When a single Mo adatom on the Ta(110) surface alloy with 25 at.% Ga in the outermost layer is calculated with r²SCAN+rVV10 (remark: the added element's arrangement is assumed), the shortest distance to an Ta atom at the most stable adsorption site is 2.45 Å, the adsorption height at the most stable site, measured from the clean surface's topmost atom is 1.35 Å, the Bader charge at the most stable site is -0.46 e and the Hirshfeld spin moment (absolute value) of the adsorbed atom at its global-minimum adsorption site is 0.00 Bohr magnetons.